Calculated properties

[DFT (r2SCAN)] ThBaO3 in Imma: density = 7.56 g/cm³, cohesive energy = 6.90 eV/atom [expt.: ThBaO3 (phase not stated): density = 7.66 g/cm³]
[DFT (r2SCAN)] CoMnB in P4/mbm: density = 7.33 g/cm³, cohesive energy = 4.97 eV/atom, states at Fermi level = 0.38 per eV per atom
[r²SCAN+D4] N2S5O3 in P1, no spin: density = 2.04 g/cm³
[DFT (r2SCAN)] LaSeS in P21/c: density = 5.62 g/cm³, energy above competing phases = -15 meV/atom, cohesive energy = 5.24 eV/atom